First-principles data

formula & space group & method & remark & electron effective mass [electron masses] \\
\hline
ordered Sc$_{0.8}$Ga$_{0.2}$N & I4/m & r2SCAN+rVV10 & doubtful & 0.36 \\